compound & space group & system & functional & remark & electron affinity (EA) [eV] & experimental value \\
\hline
GaAl$_{4}$P$_{5}$(11$\bar{2}$0) surface & R3m & 7.7 Å slab & PBEsol & - & 4.44 & - \\
Mg$_{2}$Ge & - & (111)-oriented slab, approximately 11 Å thick, with Ca on the outermost Mg sites & rSCAN & - & 2.14 & - \\
BiSb3Se2Te4 & Cm & sheet, 2 layers & PBE+D3(BJ) & - & 4.42 & - \\
Hf$_{2}$Zr$_{3}$S$_{10}$ & C2/m & two-dimensional crystal, 1 ML & r2SCAN & - & 5.22 & - \\
CdSbSe$_{3}$ & C2/m & two-dimensional crystal, number of layers: 2 & PBE0@PBE & doubtful: the cells may differ in a second way, such as a distortion that only some of them made, so their differences needn't come from the stated change & 5.15 & - \\
Ba$_{2}$CaB$_{2}$O$_{6}$(1 0 0) surface & C2/m & 12.6 Å slab & PBE+D3(BJ) & - & 1.05 & - \\
Ga$_{5}$AlP$_{6}$(0 1 0) surface & Cm & 17.3 Å slab & PBEsol & - & 4.43 & - \\
beta-GaAlO$_{3}$(1 0 0) surface & - & 6.0 Å slab & PBE & - & 4.09 & - \\
3C-SiC(1 1 0) surface & F$\bar{4}$3m & 12.4 Å slab, dangling bonds saturated with H & LDA & - & 3.45 & - \\
KCl & - & (110)-oriented slab, approximately 11 Å thick, with Rb on the outermost K sites & PBE & - & 1.28 & - \\
Ga3P2As & Imm2 & (010) surface, 5.9 Å film & HSE06@PBE & - & 4.64 & - \\
Ga2Al2As3Sb & R3m & (11-20) surface, 10.4 Å film & LDA & - & 4.36 & - \\
Ca2SnO4 & Pbam & (010) surface, 14.5 Å film & PBE & - & 2.30 & - \\
BaSrCuO$_{2}$Br(11$\bar{2}$0) surface & R3m & 6.1 Å slab & LDA & - & 1.92 & - \\
PbBr$_{2}$ & Cmce & two-dimensional crystal, number of layers: 3 & HSE06@PBE & - & 4.03 & - \\
MgV$_{2}$O$_{6}$(0 1 0) surface & C2/m & 3.5 Å slab & LAK & - & 4.96 & - \\
LaLuO$_{3}$(11$\bar{2}$0) surface & P3m1 & 5.6 Å slab & PBEsol & - & 1.44 & - \\
Cu$_{2}$GaAlO$_{4}$(0 0 1) surface & Pnnm & 7.3 Å slab & PBE & - & 3.75 & - \\
ZrPtS$_{2}$Se$_{2}$ & Pm & two-dimensional crystal, 1 ML & HSE06@PBE & doubtful & 4.57 & - \\
SnSiO$_{4}$(1 1 0) surface & C222$_{1}$ & 5.1 Å slab & PBEsol & - & 5.59 & - \\
hexagonal GaTe & - & two-dimensional crystal, number of layers: 3 & r2SCAN & - & 4.00 & - \\
Sb$_{4}$Se$_{3}$Te$_{3}$ & - & two-dimensional crystal & PBE+D3 & doubtful & 4.42 & - \\
chalcopyrite ZnGeP$_{2}$(1 1 0) surface & I$\bar{4}$2d & 7.8 Å slab & r²SCAN+D3(BJ) & - & 4.69 & ZnGeP2 (I-42d): electron affinity 3.58 eV \\
MoS$_{2}$ & - & two-dimensional crystal & HSE06@PBE & - & 3.71 & - \\
β-H$_{2}$NiO$_{2}$ & - & two-dimensional crystal, number of layers: 2 & rev-vdW-DF2 & - & 1.76 & - \\
GeSi$_{2}$(11$\bar{2}$0) surface & P3m1 & 7.8 Å slab, dangling bonds saturated with H & PBEsol & - & 3.49 & - \\
MgZnO2 & R3m & (11-20) surface, 6.5 Å film & HSE06@PBE & - & 3.36 & - \\
hexagonal CdTe(11$\bar{2}$0) surface & - & 4.7 Å slab & HSE06@PBE & - & 3.17 & CdTe (cubic, F-43m): electron affinity 4.28 eV \\
MoSe2 & - & sheet & PBEsol & - & 3.95 & - \\
rutile TiO$_{2}$(0 0 1) surface & P4$_{2}$/mnm & 4.4 Å slab & PBE+U & - & 3.23 & TiO2 (rutile, P42/mnm): electron affinity 4 eV (single crystal, vacuum-reduced n-type, derived using Au work function 4.9 eV, Au Schottky barrier height) \\
CaMoO$_{4}$(0 0 1) surface & I4$_{1}$/a & 8.3 Å slab & HSE06 & - & 3.60 & - \\
ScAlN2 & R-3m & (10-10) surface, 3.5 Å film & PBE & - & 2.42 & - \\